Calculated properties

Al₃Ga₁₂BP₁₆ (I-43m)
functional: r2SCANh
formation energy: -0.55 eV per atom

double perovskite BiLaSr₂O₆
functional: an optimally tuned hybrid (PBE-based, with a spin-orbit correction)
calculated excess of the least direct gap over the band gap, by the optimally tuned hybrid: 0.43 eV

Zr2V3Ru (P63/mmc), (10-10) surface
functional: r²SCAN
adsorption energy of H by r2SCAN: -1.194 eV

gittinsite (ZrCaSi₂O₇)
functional: HSEsol
formation energy: -3.30 eV per atom

La₃Sb₂Te (Immm)
functional: PBEsol
density: 6.55 g/cm³
energy above competing phases: -3 meV/atom
states at Fermi level: 0.35 per eV per atom

petedunnite (ZnCaSi₂O₆) (C2/c)
functional: r²SCAN
formation energy: -2.87 eV per atom

SrGa(HAsO4)(AsO4)·2H2O (P21), (001) surface
functional: r2SCAN+rVV10
surface energy: 0.77 J/m²

α-MnMoO4-type chromium vanadate (C2/m)
functional: r2SCAN+U
shear modulus: 63 GPa
Young's modulus: 168 GPa

ScFe6Al6 (Immm)
functional: r²SCAN
density: 5.06 g/cm³
energy above competing phases: -16 meV/atom
cohesive energy: 4.47 eV/atom
states at Fermi level: 0.42 per eV per atom

Be₂ZnTe₃ (Cc)
functional: optB86b-vdW
volume: 24.4 Å³ per atom

ScHf3N4 (C2/m)
functional: r²SCAN
density: 11.48 g/cm³
energy above competing phases: 7 meV/atom
cohesive energy: 7.29 eV/atom
states at Fermi level: 0.26 per eV per atom

BiAuPd₂ (Fm-3m)
functional: r2SCAN+rVV10
bulk modulus: 142 GPa